Computed values

We ran RPBE//rev-vdW-DF2 on the reaction N2H4* → NH2NH* + H* on Mo(110) precovered with 2.9 (CH3)3CN per nm² (1.75 nm² cell) (remark: any barrier to entering the layer is left out) and found that its energy of the transition state relative to the gas-phase reactant is 0.58 eV.